First-principles data

a-Al2O3 on a-InGaZn4O7, model's only In atom bonded to four O in the amorphous InGaZn4O7 in a stack
functional: PBEsol on HSE06 geometries
remark: atoms' shifts narrowly missed their lab check; one small model of the interface
In 3d ΔBE (initial state) vs. the a-InGaZn4O7 interior average: 0.17 eV